WMoC2 in Pmm2
functional: PBEsol
electronic density of states near the Fermi level (within about 0.2 eV): 0.187 states/eV per atom
average Fermi velocity: 5.044 10⁵ m/s

YCoGa5 in P4/mmm, at 6 GPa
functional: BLYP
electronic density of states near the Fermi level (within about 0.2 eV): 0.277 states/eV per atom